Simulation summary

Compound & Functional & Remark & Result \\
\hline
Ag (111) on BeO (10$\bar{1}$0) (wurtzite structure) & r2SCAN+rVV10 & - & film–substrate separation 2.64 angstrom \\
a-Si$_{0.8}$Nb$_{0.2}$O$_{2.1}$/4H-SiC & r2SCAN with hybrid band edges & a learned potential made the glass; this method failed a lab check: barrier for electrons & band offset CBM(Si$_{0.8}$Nb$_{0.2}$O$_{2.1}$) − CBM(4H-SiC) 1.278 eV \\
bilayer with PtTeS on top of GaSe & r2SCAN+rVV10 with HSE06 band edges & this method failed a lab check: barrier for holes & band offset VBM(GaSe) − VBM(PtTeS) 0.015 eV \\
CdS (11$\bar{2}$0) [P6$_{3}$mc]/RuIn$_{3}$ (100) [P4$_{2}$/mnm] heterojunction & r2SCAN+rVV10 with HSE06 band edges & - & band offset VBM(CdS) − VBM(RuIn$_{3}$) -1.80 eV; band offset CBM(CdS) − CBM(RuIn$_{3}$) -0.16 eV \\